## monoclinic (P21/c) Hf0.5Zr0.5O2 with Cr on 12.5% of the cation sites and compensating vacancies on 3.12% of the O sites, stress-free, one quasi-random Hf14Zr14Cr4O62 cell
DFT (LDA) results
remark: not checked against measurements
direction-averaged optical permittivity: 5.45

## Lu- and Ta-codoped o-ZrO2 (Pca2₁), Lu at 3.12% and Ta at 3.12% of the cation sublattice, stress-free, one quasi-random Zr30LuTaO64 cell
DFT-HSE06 results
remark: not checked against measurements
direction-averaged optical permittivity: 4.68

## polar Pca2₁ Hf0.5Zr0.5O2 containing Al on 6.25% of cation sites together with compensating O-site vacancies on 1.56% of O sites, (111) film at -2% biaxial strain, one quasi-random Hf15Zr15Al2O63 cell
DFT-r2SCAN results
remark: not checked against measurements; the polar phase is strongly distorted
direction-averaged optical permittivity: 4.74

## monoclinic ZrO2 (P21/c), 6.25% Ge on cation sites, with adjacent dopant planes stacked along the polar phase's c axis, stress-free, Zr30Ge2O64 cell
DFT-HSE06 results
remark: not checked against measurements
direction-averaged optical permittivity: 4.48

## tetragonal (P42/nmc) ZrO2:Ni with Ni at a cation-site fraction of 3.12% and compensating V_O at an O-site fraction of 1.56%, stress-free, one quasi-random Zr31NiO63 cell
DFT-PBEsol results
remark: not checked against measurements
direction-averaged optical permittivity: 5.62

## tetragonal (P42/nmc) Hf0.5Zr0.5O2 with Y on 12.5% of the cation sites and compensating vacancies on 3.12% of the O sites, clamped to the polar phase's (111) plane at -2% biaxial strain, in its own lowest orientation, one quasi-random Hf14Zr14Y4O62 cell
r²SCAN+rVV10 results
remark: not checked against measurements
direction-averaged optical permittivity: 4.79

## Al- and Ta-codoped o-HfO2 (Pca2₁), Al at 12.5% and Ta at 12.5% of the cation sublattice, stress-free, one quasi-random Hf24Al4Ta4O64 cell
DFT-PBEsol results
remark: not checked against measurements; the cell is held, and may deform if free
direction-averaged optical permittivity: 5.08

## polar Pca2₁ HfO2 containing Be on 3.12% of cation sites together with compensating O-site vacancies on 1.56% of O sites, stress-free, one quasi-random Hf31BeO63 cell
DFT-r2SCAN results
remark: not checked against measurements
direction-averaged optical permittivity: 4.63

## tetragonal (P42/nmc) Hf0.5Zr0.5O2 with Cr on 6.25% of the cation sites and compensating vacancies on 1.56% of the O sites, stress-free, one quasi-random Hf15Zr15Cr2O63 cell
r²SCAN+rVV10 results
remark: not checked against measurements; the tetragonal cell is distorted, and is tetragonal only on average
direction-averaged optical permittivity: 4.91

## O-deficient, Yb-doped monoclinic ZrO2 (P21/c), 12.5% of cation sites holding Yb and 3.12% of O sites empty for charge neutrality, stress-free, one quasi-random Zr28Yb4O62 cell
r²SCAN+rVV10 results
remark: not checked against measurements
direction-averaged optical permittivity: 4.72

## tetragonal (P42/nmc) Hf0.5Zr0.5O2:Nd with Nd at a cation-site fraction of 12.5% and compensating V_O at an O-site fraction of 3.12%, stress-free, one quasi-random Hf14Zr14Nd4O62 cell
r²SCAN+rVV10 results
remark: not checked against measurements; the tetragonal cell is distorted, and is tetragonal only on average
direction-averaged optical permittivity: 4.85

## C-substituted ZrO2 with the tetragonal P42/nmc structure and an C cation fraction of 6.25%, stress-free, one quasi-random Zr30C2O64 cell
DFT-HSE06 results
remark: not checked against measurements; the tetragonal cell is distorted, and is tetragonal only on average
direction-averaged optical permittivity: 4.55

## tetragonal (P42/nmc) ZrO2 with N on 3.12% of the anion sites and H on 3.12% of the anion sites, stress-free, Zr32O60N2H2 cell
DFT-PBEsol results
remark: not checked against measurements
direction-averaged optical permittivity: 5.80

## Gd/Nb co-substituted Hf0.5Zr0.5O2 (monoclinic, P21/c) with cation fractions of 12.5% and 12.5%, respectively, stress-free, one quasi-random Hf12Zr12Gd4Nb4O64 cell
DFT-HSE06 results
remark: not checked against measurements
direction-averaged optical permittivity: 4.49

## polar orthorhombic (Pca21) ZrO2 with Ge on 3.12% of the cation sites, stress-free, one quasi-random Zr31GeO64 cell
DFT-PBEsol results
remark: not checked against measurements
direction-averaged optical permittivity: 5.50

## Al,Ga-codoped polar orthorhombic (Pca2_1) ZrO2 with Al on 3.12% and Ga on 3.12% of the cation sites and compensating vacancies on 1.56% of the O sites, stress-free, one quasi-random Zr30AlGaO63 cell
DFT-r2SCAN results
remark: not checked against measurements
direction-averaged optical permittivity: 4.94

## tetragonal (P42/nmc) HfO2 with Si on 3.12% of the cation sites and Sn on 3.12% of the cation sites, stress-free, one quasi-random Hf30SiSnO64 cell
DFT-PBEsol results
remark: not checked against measurements; the tetragonal cell is distorted, and is tetragonal only on average
direction-averaged optical permittivity: 5.08

## Al- and W-codoped o-ZrO2 (Pca2₁), Al at 6.25% and W at 3.12% of the cation sublattice, stress-free, one quasi-random Zr29Al2WO64 cell
r²SCAN+rVV10 results
remark: not checked against measurements
direction-averaged optical permittivity: 4.99

## HfO2 doped with 12.5% V (cation-site basis) in the polar orthorhombic Pca2_1 phase, with 3.12% cation vacancies (cation-site basis) as charge compensation, stress-free, one quasi-random Hf27V4O64 cell
DFT-PBEsol results
remark: not checked against measurements
direction-averaged optical permittivity: 5.50

## Pca2₁ ZrO2 with 12.5% Ti on the cation sites, stress-free, one quasi-random Zr28Ti4O64 cell
DFT-r2SCAN results
remark: not checked against measurements
direction-averaged optical permittivity: 5.22

## tetragonal (P42/nmc) ZrO2:Ba with Ba at a cation-site fraction of 3.12% and compensating V_O at an O-site fraction of 1.56%, clamped to the polar phase's (111) plane at -1% biaxial strain, in its own lowest orientation, one quasi-random Zr31BaO63 cell
DFT-PBEsol results
remark: not checked against measurements
direction-averaged optical permittivity: 5.52

## Sc/Ta co-substituted HfO2 (monoclinic, P21/c) with cation fractions of 6.25% and 6.25%, respectively, stress-free, one quasi-random Hf28Sc2Ta2O64 cell
DFT-PBEsol results
remark: not checked against measurements
direction-averaged optical permittivity: 5.03

## tetragonal (P42/nmc) ZrO2 with Sn on 12.5% of the cation sites, stress-free, one quasi-random Zr28Sn4O64 cell
DFT-PBEsol results
remark: not checked against measurements
direction-averaged optical permittivity: 5.48

## monoclinic (P21/c) HfO2 with Eu on 6.25% of the cation sites and compensating vacancies on 1.56% of the O sites, stress-free, one quasi-random Hf30Eu2O63 cell
DFT-PBEsol results
remark: not checked against measurements
direction-averaged optical permittivity: 4.88

## O-deficient, Co-doped monoclinic Hf0.5Zr0.5O2 (P21/c), 6.25% of cation sites holding Co and 3.12% of O sites empty for charge neutrality, stress-free, one quasi-random Hf15Zr15Co2O62 cell
DFT-PBEsol results
remark: not checked against measurements
direction-averaged optical permittivity: 5.17

## Pca2₁ Hf0.5Zr0.5O2 with 25% Ce on the cation sites, stress-free, one quasi-random Hf12Zr12Ce8O64 cell
r²SCAN+rVV10 results
remark: not checked against measurements
direction-averaged optical permittivity: 5.41

## O-deficient, La-doped monoclinic HfO2 (P21/c), 6.25% of cation sites holding La and 1.56% of O sites empty for charge neutrality, stress-free, one quasi-random Hf30La2O63 cell
DFT (LDA) results
remark: not checked against measurements
direction-averaged optical permittivity: 4.98

## P21/c ZrO2 containing clusters of neighboring substitutional Ce atoms at an overall cation fraction of 12.5%, stress-free, Zr28Ce4O64 cell
DFT-PBEsol results
remark: not checked against measurements
direction-averaged optical permittivity: 5.56

## O-deficient, Lu-doped monoclinic ZrO2 (P21/c), 18.8% of cation sites holding Lu and 4.69% of O sites empty for charge neutrality, stress-free, one quasi-random Zr26Lu6O61 cell
r²SCAN+rVV10 results
remark: not checked against measurements; the monoclinic phase is strongly distorted
direction-averaged optical permittivity: 4.65

## Ce-substituted ZrO2 with the tetragonal P42/nmc structure and an Ce cation fraction of 25%, stress-free, one quasi-random Zr24Ce8O64 cell
r²SCAN+rVV10 results
remark: not checked against measurements
direction-averaged optical permittivity: 5.60

## (Al, Ta)-codoped t-ZrO2 (P42/nmc) with dopants on 6.25% and 6.25% of cation sites, respectively, stress-free, one quasi-random Zr28Al2Ta2O64 cell
DFT-r2SCAN results
remark: not checked against measurements; the tetragonal cell is distorted, and is tetragonal only on average; the cell is held, and may deform if free
direction-averaged optical permittivity: 4.95

## tetragonal (P42/nmc) Hf0.5Zr0.5O2:Ba with Ba at a cation-site fraction of 6.25% and compensating V_O at an O-site fraction of 3.12%, stress-free, one quasi-random Hf15Zr15Ba2O62 cell
DFT-r2SCAN results
remark: not checked against measurements; the tetragonal cell is distorted, and is tetragonal only on average
direction-averaged optical permittivity: 4.80